zinc aluminum selenide, two-dimensional structure, fixed ZnAl2S4 cell / GGA-PBEsol / lowest optical-branch frequency at the BZ center (negative for an imaginary mode) 27.41 cm⁻¹
aluminium nitride, uniaxially strained by +2% along [11-20] / GGA-PBE / lowest optical-branch frequency at the BZ center (negative for an imaginary mode) 236.7 cm⁻¹
SnSi2O6 (No. 21), fixed GeSi2O6 cell / PET-MAD-S 1.6+D3(BJ) (machine-learned potential) / lowest optical-branch frequency at the BZ center (negative for an imaginary mode) -162.8 cm⁻¹
Au-Zn compound Au3Zn (No. 221) / PET-OMat-S (machine-learned potential) / lowest optical-branch frequency at the BZ center (negative for an imaginary mode) 56.86 cm⁻¹
magnesium cadmium zinc oxide Mg2CdZnO4 (No. 99), uniaxially strained by +1.6% along [110] / MACE-MPA-0 (machine-learned potential) / lowest optical-branch frequency at the BZ center (negative for an imaginary mode) 81.36 cm⁻¹
Ca2TlTaO6 (P4/mmm) / r²SCAN+D3(BJ) / lowest optical-branch frequency at the BZ center (negative for an imaginary mode) -215.8 cm⁻¹
scandium gallium aluminum oxide ScGa2AlO6 (No. 8) / GGA-PBEsol / lowest optical-branch frequency at the BZ center (negative for an imaginary mode) 106.0 cm⁻¹
1T-platinum ditelluride, -1.5% equibiaxial strain in (10-10), other strain components zero / GGA-PBE / lowest optical-branch frequency at the BZ center (negative for an imaginary mode) 99.98 cm⁻¹
Hf2SSe3 (P3m1) / rev-vdW-DF2 / lowest optical-branch frequency at the BZ center (negative for an imaginary mode) 26.10 cm⁻¹
Rh-Pt compound RhPt2 (No. 164) / CHGNet 0.3.0 (machine-learned potential) / lowest optical-branch frequency at the BZ center (negative for an imaginary mode) 43.62 cm⁻¹
1T-platinum disulphide, fixed PtSe2 cell / optB88-vdW / lowest optical-branch frequency at the BZ center (negative for an imaginary mode) 250.2 cm⁻¹
Mn-Fe-Pt-Ni compound MnFePtNi (No. 99) / PET-OMat-S (machine-learned potential) / lowest optical-branch frequency at the BZ center (negative for an imaginary mode) 100.7 cm⁻¹